Compound & Space group & Functional & Result \\
\hline
NaLu6Pt7 & No. 148 & MS2 & crystal density 15.05 g/cm³; density of states at the Fermi level 0.48 per eV per atom \\
GaGe3 & No. 122 & HSE & theoretical VBM–CBM gap 0.00 eV \\
Sb4Se3 & No. 166 & r2SCAN+rVV10 & modulus of rigidity (G) 21 GPa; modulus of elasticity 52 GPa \\
Cu6TeS2 & P1 & r2SCAN+rVV10 & atomic volume 16.2 Å^3/atom \\
Na2CaTaAs3 & No. 62 & r²SCAN & crystal density 4.42 g/cm³; E_coh 3.68 eV per atom \\
CaPt & No. 63 & r²SCAN & theoretical VBM–CBM gap 0.00 eV \\
Rb2Nb34Sb9Te4I2 & No. 44 & r2SCAN+rVV10 & crystal density 7.67 g/cm³; energy relative to competing phases 45 meV/atom; E_coh 5.74 eV per atom; density of states at the Fermi level 0.42 per eV per atom \\
BaNiO3 & R-3m & r2SCAN+U & theoretical VBM–CBM gap 0.69 eV \\
ZnInO(BO3) & No. 62 & r2SCAN+rVV10 & total magnetic moment per atom 0.00 μB/atom \\
Ni23CuSn4Ge2TeSe3 & P4mm & r²SCAN & mean specific surface energy of the Wulff polyhedron 0.63 J m⁻²; proportion of the equilibrium particle surface occupied by the dominant facet type 73 %; elongation ratio of the Wulff shape 1 \\
Li2BaS2 & No. 139 & r²SCAN & total magnetic moment per atom 0.00 μB/atom \\
Fe7Co12Si5 & C2/m & r²SCAN & total magnetic moment per atom 1.65 μB/atom \\